Computed values

## an O vacancy with added 2 H near the interface of Al2SiO5 on GaN(0001), 0.8 Å into the amorphous Al2SiO5 from interface 1, the Ga face, (0001), of GaN against Al2SiO5
r²SCAN results
remark: one site in one model; a lower structure may be missing; not checked against measurements
binding energy (positive if bound) relative to 2 separate atoms of interstitial H 2.8 Å into the amorphous Al2SiO5 (Fermi level at mid-gap of GaN): -1.24 eV